Simulation summary

Within rev-vdW-DF2, CH3OH adsorbed on Mo(110) precovered with 12.5 CO per nm² (1.12 nm² cell) is found to have a minimum adsorbate–surface O–Mo distance of 2.25 angstrom, a length of the C–H bond in the adsorbed state of 1.09 angstrom, a length of the C–O bond in the adsorbed state of 1.47 angstrom and a length of the O–H bond in the adsorbed state of 0.98 angstrom.